Calculated properties

| Compound | Symmetry | Case | Functional | Remark | Magnetic moment per atom [μB/atom] |
|---|---|---|---|---|---|
| tetragonal KMnTe2 | I-4m2 | - | r2SCAN | doubtful: it relaxed to a cell whose proportions differ from the given one's by over 8% | 1.00 |
| monoclinic Cd3Cu2FeO6 | C2/m | - | HSE12s | - | 0.50 |
| cubic MnOZr3 | Pm-3m | -3% axial strain along [110] at fixed cross-section | r2SCAN | - | 0.55 |
| TaHf4VC3 | P3m1 | - | HSE06 | - | 0.16 |